DFT results

When ZnTe in F-43m (+2.4% biaxial strain in the (001) plane, other dimensions held) is calculated with PBE+D3(BJ), the energy relative to the unstrained cell is 10.62 meV/atom and the mean in-plane stress, positive in tension is 2.329 GPa.
We ran DFT-r2SCAN on LuScGa6N8 in C2/m (remark: doubtful: the gap is so narrow that the bands may be inverted) and found that its hole mass (harmonic mean over directions) is 0.353 m_e.
In the lab, Na2MnCl4 (Sr2PbO4 type, Pbam) shows a density of 2.53 g/cm³ (single crystal, flotation in toluene). We ran DFT-PBE on Na2MnCl4 in Pbam (spins alternating (010) planes) and found that its density is 2.496 g/cm³ and its mean distance to the nearest neighbour is 2.619 Å.
When ReMoS3Se in P3m1 is calculated with DFT (LDA), the density of states within about 0.2 eV of the Fermi level is 0.577 states/eV per atom, the spin polarisation near the Fermi level is 3.54 % and the largest spin moment on one atom is 0.179 μB.